{"compound": "amorphous HfO2 on amorphous SiO2", "system": "Hf atom (bonded to 5 O at 1.94 to 2.12 Å; 3.2 Å from the defect's centre; 1.4 Å into the amorphous HfO2 from the interface) at an O vacancy with added 2 H (charge +4; 0.3 Å into the amorphous HfO2 from the interface) in a stack", "method": "PBEsol ΔSCF on HSE06 geometries", "remark": "atoms' shifts narrowly missed their lab check; one small model of the interface; includes a wider rearrangement of the stack; an unsure alignment; the passivant doesn't stay bonded at the defect; the frozen core made Hf's shifts 21% too large in test molecules", "Hf 4f core-level shift with respect to the mean binding energy in the interior of a-HfO₂ without the defect [eV]": 1.13, "initial-state Hf 4f CLS vs. the mean line of the defect-free a-HfO₂ interior [eV]": 1.02, "final-state relaxation component of the hafnium 4f photoemission shift from the average line inside the amorphous HfO₂ before the defect is introduced [eV]": 0.11}
{"compound": "(010)-oriented monoclinic HfO₂ between two (001)-oriented TiN electrodes with O added at an areal density of 7.5 nm⁻²", "system": "Hf atom (bonded to 5 O at 2.03 to 2.27 Å and 1 N at 2.05 Å; bonded to the added N; 3.0 Å into the monoclinic HfO2(010) from the electrode's outer plane) at N on O's site (1.5 Å into the monoclinic HfO2(010) from the electrode's outer plane) in a stack", "method": "LAK ΔSCF on r2SCAN geometries", "remark": "atoms' shifts narrowly missed their lab check; one small model of the interface; includes a wider rearrangement of the stack; the frozen core made Hf's shifts 21% too large in test molecules", "change in the same atom's Hf 4f binding energy on introducing the defect [eV]": -0.21}